* NaCl-type SnP, (001) surface plane, 11.2 Å film: DFT-PBE (remark: doubtful) surface energy σ 0.43 J/m²
* trigonal CdZnS2 (P3m1), (11-20) surface plane, 5.9 Å film: DFT-PBEsol surface energy σ 0.41 J/m²
* monoclinic Cu2SnS3, (010) surface plane, 5.7 Å film: DFT-PBEsol surface energy σ 0.49 J/m²
* trigonal Zn2SSe (P3m1), (11-20) surface plane, 7.8 Å film: PET-OMat-S (machine-learned potential) surface energy σ 0.28 J/m²
* corundum-type In2O3 (R-3c), (0001) surface, 14.6 Å film: revPBE (remark: doubtful: it includes the strain energy of another functional's geometry) surface energy σ 0.98 J/m²
* hexagonal MnSb (P63/mmc), (10-10) surface plane, 10.3 Å film: DFT-PBEsol surface energy σ 1.03 J/m²
* monoclinic AlNbO4, (100) surface plane, 11.6 Å film: vdW-DF-cx (remark: doubtful: it includes the strain energy of another functional's geometry) surface energy σ 1.59 J/m²
* orthorhombic SnGeSSe (Pmc21), (110) surface plane, 11.7 Å film: DFT-PBE (remark: doubtful: it includes the strain energy of another functional's geometry) surface energy σ 0.27 J/m²
* tetragonal HfSiTe (P4/nmm), (100) surface plane, 9.1 Å film: DFT-PBE surface energy σ 1.42 J/m²
* trigonal MgHgZnTe3 (P3m1), (11-20) surface plane, 11.2 Å film: DFT-PBEsol surface energy σ 0.26 J/m²
* hexagonal BaAgAs (P63/mmc), (11-20) surface plane, 9.0 Å film: DFT (LDA) surface energy σ 0.91 J/m²
* orthorhombic WTiO4 (Cmmm), (010) surface plane, 3.5 Å film: DFT (LDA) (remark: doubtful: it includes the strain energy of another functional's geometry) surface energy σ 1.31 J/m²